First-principles data

We ran rev-vdW-DF2//r2SCAN+rVV10 on the reaction O-Sb(NMe2)2* + H2S → O-Sb(NMe2)(SH)* + HNMe2 (co-reactant's ligand exchange; following O-H* + Sb(NMe2)3 → O-Sb(NMe2)2* + HNMe2; the grafted Sb is bonded to one O of the surface) on α-cristobalite SiO2(101) terminated by 4.9 non-geminal single silanol groups per nm² (A = 1.63 nm² per surface cell) (remark: r2SCAN+rVV10 missed its lab check on barriers) and found that its activation barrier (from the adsorbed state) is 0.31 eV, its transition-state energy (relative to the separated reactants) is -0.12 eV, its reverse barrier (from the adsorbed products) is 0.71 eV and its overall barrier (largest rise from any state to a later one, desorption included) is 0.42 eV.